DFT results

AgCuHgGeS4 (space group I-4) | r²SCAN | heat of formation: -0.3 eV atom⁻¹
Ca3TeO6 (space group R-3) | GGA-PBEsol | heat of formation: -2.4 eV atom⁻¹
VSe2 (vanadium(IV) selenide) (space group R3m) | r²SCAN+rVV10 | heat of formation: -0.9 eV atom⁻¹
Rb8Li8Mg7RuO16 (space group Cm) | HSEsol | heat of formation: -1.9 eV atom⁻¹
ScNiZn (space group Cmcm) | r²SCAN | heat of formation: -0.5 eV atom⁻¹
Sc2O (space group P-3m1), no spin | r²SCAN | heat of formation: -2.1 eV atom⁻¹
CaHfSi2O7 (space group C2) | r²SCAN | heat of formation: -3.4 eV atom⁻¹
Zr3NbC4 (space group R-3m) | revTPSS | heat of formation: -0.9 eV atom⁻¹